Computed values

- a-InGaZnO4 at a low density of 4.75 g/cm³, Zn atom (bonded to 4 O at 1.92 to 2.02 Å), defect-free, melt-quenched sample 5: r²SCAN (remark: such values missed their lab check; a learned potential made the glass) quadrupole coupling C_Q of ⁶⁷Zn -5.9 MHz, field-gradient asymmetry η 0.87
- amorphous In-Zn oxide (In:Zn = 1:3), Zn atom (bonded to 4 O; 2.53 Å from the defect) at interstitial H (charge -1; as a hydroxyl; nearest metals Zn at 2.3 Å, Zn at 2.5 Å, Zn at 2.6 Å, In at 2.7 Å and Zn at 3.0 Å): r²SCAN (remark: such values missed their lab check; a learned potential made the glass; it may ionize in a larger cell; metals trap two of the electrons, and in HSE06 such forms are almost never as stable as charge +1) quadrupole coupling C_Q of ⁶⁷Zn 20.9 MHz, field-gradient asymmetry η 0.30